Y5W2C7 (space group Cmmm); r²SCAN; wavelength (dip in reflectance) 670 nm; reflectance (dip in reflectance) 39 %
La2Pd3Si2 (space group C2/m); r²SCAN; wavelength (dip in reflectance) 500 nm; reflectance (dip in reflectance) 45 %
Sc6NiRu (space group I4/mmm); r²SCAN; wavelength (dip in reflectance) 520 nm; reflectance (dip in reflectance) 41 %
La4Zn (space group I4/mmm); r²SCAN; wavelength (dip in reflectance) 620 nm; reflectance (dip in reflectance) 61 %
ScSnTe3 (space group P2_1/m); r2SCAN+rVV10; wavelength (dip in reflectance) 690 nm; reflectance (dip in reflectance) 37 %
ZrZnSb2 (space group Amm2); r²SCAN; wavelength (dip in reflectance) 400 nm; reflectance (dip in reflectance) 46 %
Ce3Ir2B2N3 (space group I4/mmm); r²SCAN; wavelength (dip in reflectance) 530 nm; reflectance (dip in reflectance) 36 %
CuAgAu2 (space group I4/mmm); r²SCAN; wavelength (dip in reflectance) 430 nm; reflectance (dip in reflectance) 42 %